Within r2SCAN meta-GGA, germanium incorporated on the magnesium sublattice in rock-salt magnesium monoxide (charge state q = 0) is found to have an interatomic separation r(Ge-O) for the 6 O atoms closest to Ge of 2.23 angstrom and a Ge–O bond-stretching force constant (6 nearest O neighbours) of 1.1 eV/Å². Within B2GP-PLYP-D3(BJ)//ωB97X-D3(BJ), the gas-phase ion-pair formation e⁻ + MoCl5(SMe) → MoCl4(SMe)⁺ (rearranged) + Cl⁻ + e⁻ (remark: not checked against measurements) is found to have a minimum energy thermochemically required for the reaction at 0 K of 6.44 eV.